Computed values

Within r2SCAN+rVV10, the platinum interstitial in tetragonal GaAlSb2 (space group P-4m2) (an ordered alloy) is found to have a Bader charge of the Pt atom in charge state 0 of -1.27 e.